Computed values

[r2SCAN+rVV10] vacancy-compensated Er-doped Pca2₁ Hf₀.₅Zr₀.₅O₂, Er on 6.25% of cation sites and vacancies on 1.56% of O sites, (001) film, equibiaxial strain -2%, one SQS realization, cell contents Hf₁₅Zr₁₅Er₂O₆₃: mean Born effective charge of Er = 3.94 e, mean Born effective charge of Hf = 5.22 e, mean Born effective charge of Zr = 5.30 e, mean Born effective charge of O = -2.63 e
[r2SCAN+rVV10] tetragonal (P42/nmc) HfO2 with Er on 6.25% of the cation sites and compensating vacancies on 1.56% of the O sites, clamped to the polar phase's (001) plane at 0% biaxial strain, in its own lowest orientation, one quasi-random Hf30Er2O63 cell (remark: the tetragonal cell is distorted, and is tetragonal only on average): mean Born effective charge of Er = 3.94 e, mean Born effective charge of Hf = 5.20 e, mean Born effective charge of O = -2.60 e